Computed values

Calculations on GaInO6W in No. 163 (-0.5% strain applied along the [0001] axis) with HSE06 hybrid DFT yield a theoretical band gap of 4.12 eV.
Calculations on AlCu7 in No. 139 with OFR2 yield a density of states N(E) averaged over approximately E_F ± 0.2 eV of 0.292 states/eV per atom.
Calculations on Mn3Se4 in P63/m (spins alternating (0001) planes) with DFT (PBEsol) yield a magnetization M of 0.00 μB/atom.
Calculations on Ge2Sb2Se5 in No. 8 (+0.5% strain applied along the [100] axis) with DFT-LDA (remark: doubtful: the gap is so narrow that the bands may be crossed or inverted) yield a theoretical minimum direct band gap of 0.058 eV.
Calculations on AlGa5N3P3 in No. 8 with r2SCAN meta-GGA (remark: doubtful: it includes the strain energy of another functional's geometry) yield an enthalpy of formation of -0.49 eV atom⁻¹.
Calculations on Br5ClGeRb2 in No. 107 (+2.4% (001) biaxial strain) with DSH yield a theoretical band gap of 3.76 eV.
With DFT (PBEsol), we obtain for Ca3Ag3SbP2 in P-6 (on the lattice of Ca3Ag3AsP2) (remark: without LO-TO splitting) a highest-frequency Γ mode without LO–TO splitting of 271 cm-1.
Calculations on Nb2MoTe6 in C2/m (+1% biaxial strain in the (100) plane) with r2SCAN+D3(BJ) yield a lattice parameter along the a axis of 17.44 angstrom, a lattice parameter b of 3.671 angstrom, a c of 8.159 angstrom, a theoretical density of 7.166 g/cm3, a mean NN distance of 2.725 angstrom and a distance from niobium to the closest atom in its first coordination shell of 2.648 angstrom.
Calculations on V3Co in Pm-3n (-1% biaxial strain in the (110) plane) with r2SCAN+rVV10 yield an average volume per atom of 12.1 Å^3/atom.
Calculations on MoNiRu2 in No. 123 with r2SCAN meta-GGA yield a density of states N(E) averaged over approximately E_F ± 0.2 eV of 0.617 states/eV per atom, an average Fermi velocity of 4.895 10⁵ m/s, a VRH shear modulus G of 151.5 GPa, an E_VRH of 388.4 GPa, an elastic constant C11 of 455.3 GPa and an elastic constant C12 of 186.3 GPa.
Calculations on Zr in Fm-3m with r2SCAN meta-GGA yield a compression modulus of 90 GPa. When Zr (P63/mmc) is measured, the bulk modulus is 89 GPa.
Calculations on As2PbSb2SnZn2 in No. 42 with r2SCAN meta-GGA yield a theoretical density of 6.071 g/cm3 and a mean NN distance of 2.583 angstrom.
With r2SCAN meta-GGA, we obtain for Zr3Rh2PdAlIn2 in Amm2 (+2% biaxial strain in the (001) plane) an average volume per atom of 18.9 Å^3/atom.
With DFT-LDA, we obtain for Cd3Hg2Te6Zn in No. 156 (biaxially strained by +2.4% in the (0001) plane, cell otherwise fixed) a theoretical band gap of 0.00 eV.
Calculations on CrPd2Rh in P4/mmm with r2SCAN meta-GGA (remark: doubtful) yield a density of states N(E) averaged over approximately E_F ± 0.2 eV of 1.316 states/eV per atom, an average Fermi velocity of 3.082 10⁵ m/s, a degree of spin polarisation around E_F of 42.59 % and a largest on-site spin moment of 3.338 μ_B.
With HSE06 hybrid DFT, we obtain for Zr4In2AlGa in Cmmm (+1% biaxial strain in the (001) plane) a theoretical band gap of 0.00 eV.
With DFT-LDA, we obtain for Co3Ni in No. 123 an average volume per atom of 10.0 Å^3/atom.
With r2SCAN meta-GGA, we obtain for TaZr4W5 in P4/mmm (on the lattice of TaNb4W5) a density of states N(E) averaged over approximately E_F ± 0.2 eV of 1.239 states/eV per atom.
Calculations on Pb3SSeTe in No. 12 (biaxially strained by +2.4% in the (100) plane, cell otherwise fixed) with DFT-LDA (remark: doubtful) yield a m_h* (harmonic average over directions) of 0.171 m_0.
Calculations on C6H12Se2 in No. 2 with r2SCAN+D3(BJ)+SOC yield a theoretical band gap of 1.94 eV.
With MACE-MPA-0 (machine-learned potential), we obtain for CrHfN4Zr2 in No. 5 an average volume per atom of 11.3 Å^3/atom.
Calculations on AgNbSi2 in No. 129 with HSE06 hybrid DFT (remark: without LO-TO splitting) yield a highest-frequency Γ mode without LO–TO splitting of 391 cm-1.
With AM05, we obtain for CrPd6Zn in No. 123 (120° spin spiral) a largest on-site spin moment of 2.458 μ_B.
Calculations on Ag4AlMg3 in No. 139 with DFT (PBEsol) yield an average volume per atom of 17.1 Å^3/atom.